Calculated properties

PBE0-D3(BJ)//ωB97X-D3(BJ) run on gas-phase dissociative electron attachment e⁻ + Nb(NtBu)Cl2 → NbCl2 + NtBu⁻ (remark: not checked against measurements) finished: Eth (thermochemical, 0 K) = 5.01 eV
HSE06 on r2SCAN geometries run on amorphous indium gallium zinc oxide with an atomic ratio of In:Ga:Zn = 1:1:4, Ga atom (with a share of the trapped electrons; neighbours O at 1.88, 1.92 and 2.00 Å; nearest metal In at 2.82 Å; 1.39 Å from the defect) at an O vacancy (charge 0; the missing O was bonded to 1 In, 1 Ga and 1 Zn; nearest metals Ga at 1.4 Å, In at 1.8 Å, Zn at 2.5 Å, In at 3.5 Å and In at 3.5 Å) (remark: such values missed their lab check; a learned potential made the glass) finished: gallium-71 quadrupolar coupling C_Q = 22.0 MHz, asymmetry parameter η of the electric field gradient tensor = 0.41
transition-state theory on rev-vdW-DF2//r2SCAN+rVV10 run on bare ruthenium(0001), reaction Hf(NEtMe)4 → C12H31HfN4* + H* (by C-H scission; Hf(NEtMe)4 = tetrakis(ethylmethylamido)hafnium) at a full inhibitor layer of pyridine (bound by pyridine → pyridine*; 2.5 per nm²), 1.57 nm² cell, gas at 10 Pa (remark: not checked against measurements; the inhibitors move aside, over an unknown barrier; with estimated vibrations) finished: Arrhenius activation energy for reaction from the adsorbed state (250 °C) = 0.24 eV, log10 k_fwd (k_fwd in s⁻¹, adsorbed reactant) at 250 °C = 7.5, log10 of the reverse rate constant in s⁻¹ at 250 °C = 8.8, log10 γ (γ = reaction probability per collision) at 250 °C = -12.5
RPBE//rev-vdW-DF2 run on decomposition of surface-bound CH3NHCH2C to surface-bound CH3NHCHC and hydrogen adatom on Ni(111) (remark: not checked against measurements) finished: reaction energy for separately adsorbed reactants and products = 0.02 eV
hybrid DFT (HSE06) run on Zn/W co-substituted wurtzite GaN with cation-site fractions of 25% Zn and 8.33% W, stress-free, one quasi-random Ga32Zn12W4N48 cell, single domain (remark: not checked against measurements) finished: e33 = 0.62 C/m2, e31 = -0.23 C/m2, e15 = -0.18 C/m2, e31,f = -0.41 C/m2
RPBE//rev-vdW-DF2 run on an adlayer of atomic Si on Mo/Si-terminated tetragonal MoSi2(110), 1.25 nm² cell (remark: not checked against measurements; at best metastable in rev-vdW-DF2) finished: mean formation energy per adsorbate at 15.2 per nm², against SiH4(g) and H2(g) = -0.06 eV, mean formation energy per adsorbate at 16.0 per nm², against SiH4(g) and H2(g) = -0.02 eV, mean formation energy per adsorbate at 16.8 per nm², against SiH4(g) and H2(g) = 0.06 eV
r2SCAN + defect scattering theory run on rhodium monosilicide (RhSi) [No. 62], Ti(Si) (remark: not checked against measurements; only the initial slope, as a whole at.% may add far less) finished: average residual resistivity per at.% over crystal directions, dilute limit = 75.1 μΩ cm per at.%, dρ_0,a/dc (c → 0) = 171 μΩ cm per at.%, dilute-limit defect resistivity per at.% for current along b = 14.1 μΩ cm per at.%, specific residual resistivity along the c axis (dilute limit) = 40.5 μΩ cm per at.%
PBEsol ΔSCF on r2SCAN geometries run on amorphous ZrO2 film with TiN(001) top and bottom electrodes, O atom (bonded to 3 Zr at 2.06 to 2.21 Å; 4.3 Å into the amorphous ZrO2 from the electrode's outer plane) in a stack (remark: atoms' shifts narrowly missed their lab check; one small model of the interface; the stack has a lower, rebuilt form; the shift's zero is unsure by a few tenths of an eV) finished: O 1s CLS vs. mean BE in a-ZrO2 at 3–5.5 Å from the metal = 0.08 eV, initial-state term of ΔEB(O 1s) relative to the mean EB at 3–5.5 Å from the metal in the a-ZrO2 = 0.05 eV, core-hole screening contribution to the O 1s shift with respect to the average line in the amorphous ZrO2 between 3 and 5.5 Å from the metal = 0.03 eV
RPBE run on interstitial F at the NiAl(110)/O-terminated α-quartz SiO2(0001) interface, one solute atom per 1.74 nm², matched at 15:8 surface cells, rotated by 30°, SiO2 strained by 2.9% and 0.8% (remark: the same calculation in r2SCAN missed its lab check; an idealized interface, with no sites tried inside the SiO2; the partner has distorted; the fracture surfaces are metastable; the conductor would break within itself first; the bare oxygen-rich face may have a lower form) finished: change in ideal work of separation per segregant atom, Rice-Wang thermodynamic model, segregant on the NiAl fracture surface (negative if embrittling) = -1.45 eV
r2SCAN with HSE06 band edges run on zinc monoselenide (ZnSe), Cl(Se), with the pure elements as reservoirs (remark: not checked against measurements) finished: formation energy (EF = Eg/2) = -0.12 eV, most stable charge state with the Fermi level at midgap = 1 e
PBE0-D3(BJ) run on gas-phase reaction cyclo[CH2CH2CH2CH2CH2CH2CH2CH2] → cyclo[CH2CH2CH2CH2CH2CH2CH2CH] + H finished: reaction enthalpy at 298 K = 375.0 kJ mol⁻¹, reaction entropy change, ΔSr, at 298 K and 1 bar = 130 J/(mol K)
r2SCAN (VASP) run on indium monoantimonide (InSb) [No. 216], In-site Mg at the (111) ISF, charge -1, relative to its site in the bulk on the polar fault's lower-energy side (remark: not checked against measurements; uncertain by about 0.005 eV from the potential step across the fault) finished: E_seg (hexagonal stacking, 0.5 Å from the fault midplane toward the cation face) = 0.000 eV, site energy at 3.3 Å from the fault center toward the anion face (hexagonal stacking) = -0.009 eV, E_seg (cubic stacking, 4.3 Å from the fault midplane toward the cation face) = 0.004 eV, relative defect energy ΔE at a cubic (k) site 7.1 Å from the fault mid-plane towards the anion-polar face = 0.001 eV
r2SCAN+rVV10 run on polar orthorhombic Hf0.5Zr0.5O2 (space group 29) with cation-site Sr at 6.25% and compensating O vacancies on 3.12% of the O sublattice, (001) film at 0% biaxial strain, one quasi-random Hf15Zr15Sr2O62 cell, single domain, axis 1 the long one and 3 along the polarization as counted from fluorite (remark: not checked against measurements) finished: elastic stiffness C11 = 355 GPa, elastic stiffness C22 = 347 GPa, elastic stiffness C33 = 353 GPa, elastic stiffness C23 = 115 GPa, elastic stiffness C13 = 112 GPa, elastic stiffness C12 = 138 GPa
r2SCAN ΔSCF on r2SCAN+rVV10 geometries run on AlN (0001) face with adsorbed fluorine (F/top-layer Al atomic ratio = 0.75), surface Al atom (bonded to F and 3 N; 1.8 Å below the surface's top heavy atom; one of 6 alike) (remark: its lab check passed, but had no case like this; the slab has an unscreened polarization field) finished: final-state (screening) contribution to the Al 2p3/2 binding energy shift from the substrate line = 0.34 eV
transition-state theory on r2SCAN+rVV10 run on amorphous TiO2 with 4.1 OH per nm², tetrakis(dimethylamido)hafnium adsorbed on a full inhibitor layer of aniline (bound by aniline + OH* → C6H6N* + H2O; 2.7 per nm²), less one molecule per cell,, 1.46 nm² cell (remark: not checked against measurements; one patch of a glass that a learned potential made; with estimated vibrations) finished: Arrhenius desorption activation energy of the intact molecule at 250 °C = 2.20 eV, log10 of the prefactor of molecular desorption in s⁻¹ at 250 °C = 23.0, base-10 logarithm of the rate constant for desorption of the intact molecule in s⁻¹ at 150 °C = -3.3, base-10 logarithm of the rate constant for desorption of the intact molecule in s⁻¹ at 250 °C = 1.8, base-10 logarithm of the rate constant for desorption of the intact molecule in s⁻¹ at 350 °C = 5.2
DFT (r2SCAN) run on low-density amorphous structure of InGaZnO4 at 5.24 grams per cubic centimetre, Ga atom (with a share of the trapped electrons; neighbours O at 1.87, 1.91 and 1.98 Å; nearest metal In at 2.70 Å; 1.52 Å from the defect) at an O vacancy (charge 0; the missing O was bonded to 1 In, 1 Ga and 1 Zn; nearest metals Ga at 1.5 Å, In at 1.9 Å, Zn at 3.0 Å, Zn at 3.4 Å and Zn at 3.7 Å) (remark: such values missed their lab check; a learned potential made the glass) finished: gallium-71 quadrupolar coupling C_Q = -26.5 MHz, asymmetry parameter η of the electric field gradient tensor = 0.55